Calculated properties

| Crystal | Symmetry | Case | Method | Remark | Result |
|---|---|---|---|---|---|
| CaPd2Sn | R-3m | +1.5% uniaxial strain along [1-100] | PET-OMat-S (machine-learned potential) | without LO-TO splitting | highest Γ-point phonon frequency 214 cm^-1 |
| BaMgTe$_2$ | R3m | - | r²SCAN | - | ε$_s$ 15.8 |
| CuPb$_2$S$_3$ | Immm | - | r²SCAN | without LO-TO splitting | highest Γ-point phonon frequency 311 cm^-1 |
| NV$_3$ | P6$_3$22 | - | GGA-PBEsol | - | softest optical mode frequency at q = 0 (negative if unstable) 108.3 cm^-1 |